formula; system; method; mean in-plane stress (positive if tensile) [GPa]
monoclinic (P21/c) HfO2 with Y on 6.25% of the cation sites and Nb on 6.25% of the cation sites; clamped to the polar phase's (001) plane at +2% biaxial strain, in its own lowest orientation, one quasi-random Hf28Y2Nb2O64 cell; r2SCAN+rVV10; -0.2